PBE predicts that HfGeO4 in No. 88 has a calculated E_g of 4.1 eV.

HSE06@PBE predicts that In2Al8P5SbAs4 in No. 8 has a calculated E_g of 1.5 eV.